| crystal | symmetry | case | functional | remark | result |
|---|---|---|---|---|---|
| HfNbAl₆ | C2/m, no. 12 | Ge_Al center (next to 8 Al, 3 Hf and 1 Nb), 1 in every 18 substituted | PBE | - | density of states within about 0.4 eV of the Fermi level 0.241 states/eV per atom |
| β-GaS | P63/mmc | sheet, 3 layers | PBE+D3(BJ) | - | mean electron mass 0.51 electron masses |
| HfZrTiN₃ | Imm2, no. 44 | Zr_Hf⁰ center, 30-atom supercell, elemental reference states | r2SCAN+SOC | doubtful: it includes the strain energy of another functional's geometry | defect formation energy 0.0 eV |
| Na6SbBi | P-6m2 | (11-20) surface, 13.4 Å film | HSE06 | - | electron affinity 3.3 eV |
| ordered Mg₀.₅Zn₀.₅Te | P-4m2, no. 115 | - | WC | - | mean electron mass 0.12 electron masses |
| ordered AlAs₀.₇₅P₀.₂₅ | P-43m, no. 215 | V_Al⁰ center, 32-atom supercell, elemental reference states | r2SCAN | - | defect formation energy 4.8 eV |
| Y2ScInN4 | R-3m | (11-20) surface, 8.5 Å film | PBE | - | theoretical band gap 0.5 eV |
| MoWSi4 | Cmmm | neutral Mo vacancy, 36-atom cell | PBEsol | - | mean outward shift of the defect site's first shell of neighbours -0.042 Å; largest shift of a host atom 0.075 Å |
| Sr₂HfTiO₆ (100) surface | I4/m, no. 87 | thickness t = 11.2 Å | SevenNet-0 (machine-learned potential) | - | surface energy 1.0 J/m² |
| WNb (100) surface | Cmmm, no. 65 | thickness t = 6.4 Å | LDA | - | density of states within about 0.2 eV of the Fermi level 1.806 states/eV per atom |
| ZrTa₂C₃ | P-3m1, no. 164 | - | PBE | - | lattice constant a 3.212 Å; lattice constant c 7.882 Å |
| LiCdSn | P63/mmc | - | PET-MAD-S 1.6 (machine-learned potential) | - | volume 22 Å³ per atom |